1. monoclinic ScInAl₂N₄ (C2/m), Pb dopant on an Al site, 1-in-8 replacement: DFT (r2SCAN) net magnetic moment of the simulation cell (spin only) 1 μ_B, maximum spin magnetic moment on a single atom 0.190 μ_B
2. Sn₅S₆Se₄, As dopant on a S site (site 2 of 3) in a sheet, 1-in-12 replacement: DFT (PBEsol) (remark: doubtful) net magnetic moment of the simulation cell (spin only) 0.320 μ_B, maximum spin magnetic moment on a single atom 0.069 μ_B
3. monoclinic Sr₂Hf₃O₈ (C2/m), P dopant on an O site (site 2 of 3), 1-in-16 replacement: BEEF-vdW net magnetic moment of the simulation cell (spin only) 0.999 μ_B, maximum spin magnetic moment on a single atom 0.335 μ_B
4. rhombohedral TlGaF₆ (R3̄), Ge dopant on a Tl site, 1-in-4 replacement: DFT (r2SCAN) (remark: doubtful) net magnetic moment of the simulation cell (spin only) 0.407 μ_B, maximum spin magnetic moment on a single atom 0.035 μ_B
5. triclinic Mg₂VI₆ (P1̄), Cl dopant on an I site (next to 3 Mg), 1-in-24 replacement: r2SCAN+D3(BJ) net magnetic moment of the simulation cell (spin only) 12 μ_B, maximum spin magnetic moment on a single atom 2.789 μ_B
6. anatase TiO₂, Gd dopant on a Ti site, 1-in-10 replacement: OFR2 net magnetic moment of the simulation cell (spin only) 6 μ_B, maximum spin magnetic moment on a single atom 6.583 μ_B
7. monoclinic TiCu₃O₄ (P2/m), neutral Cu vacancy defect (site 1 of 3), 32-atom supercell: hybrid DFT (HSE06) net magnetic moment of the simulation cell (spin only) 3 μ_B, maximum spin magnetic moment on a single atom 0.741 μ_B
8. trigonal Pb₃Zr₂TiO₉ (P3m1), neutral Pb vacancy defect (site 1 of 3), 30-atom supercell: r2SCAN+rVV10 (remark: doubtful: the moment doesn't fit the electron count, so bands are partly filled on this k-mesh) net magnetic moment of the simulation cell (spin only) 1.879 μ_B, maximum spin magnetic moment on a single atom 0.230 μ_B